Computed values

A15 SiV3 (space group Pm-3n, no. 223), element: N | DFT (r2SCAN) | calculated band gap after filling with nitrogen 0.00 eV
Li3BeZn2As3 (space group Imm2) | DFT (r2SCAN) | magnetic moment 0.00 μ_B/atom
hexagonal Cl3La | r²SCAN0 | ΔHf -2.89 eV/atom; vs measured: formation enthalpy = -1072.2 kJ/mol (298 K)
NiAs-type SbTi | DFT (r2SCAN) | bulk modulus B 97 GPa